{"compound": "ZnHg5S5Te", "space_group": "Cm", "method": "r2SCAN", "Hg-site bond distance averaged over the first neighbor shell [angstrom]": 2.939}
{"compound": "ZrMnCoGe", "space_group": "F-43m", "method": "B3LYP+SOC", "calculated smallest valence-to-conduction band gap at the same k-point [eV]": 1.765}
{"compound": "Mn2FeCoHfZrSi4", "space_group": "P2", "method": "WC", "D(E) averaged from about 0.4 eV below to about 0.4 eV above E_F [states/eV per atom]": 0.704, "spin polarisation near the Fermi level [%]": -30.68, "max. atomic spin moment m_s [μ_B]": 2.235}
{"compound": "PdPtFeTa", "space_group": "I-4m2", "method": "r2SCAN", "remark": "without LO-TO splitting", "highest optical phonon frequency at Γ [cm-1]": 187}
{"compound": "ZrNbN2", "space_group": "Pmmn", "method": "HISS+SOC", "calculated E_g [eV]": 0.00}
{"compound": "rock-salt cadmium(II) oxide", "system": "-2.4% uniaxial strain along [001], other dimensions held", "method": "PBEsol", "wavenumber of the lowest-lying optical phonon at the Brillouin zone centre (negative if imaginary) [cm-1]": 249.2}
{"compound": "SiC", "space_group": "P3m1", "method": "PET-OMat-S (machine-learned potential)", "wavenumber of the lowest-lying optical phonon at the Brillouin zone centre (negative if imaginary) [cm-1]": 164.2}
{"compound": "WBi6O12", "space_group": "R-3", "method": "PBEsol", "second-order elastic constant C13 [GPa]": 56.18, "second-order elastic constant C33 [GPa]": 209.8, "second-order elastic constant C44 [GPa]": 29.53, "Voigt-Reuss-Hill Poisson ratio ν_VRH": 0.340, "aggregate compressional wave velocity V_P [km s⁻¹]": 3.757, "polycrystalline shear wave velocity [km s⁻¹]": 1.850}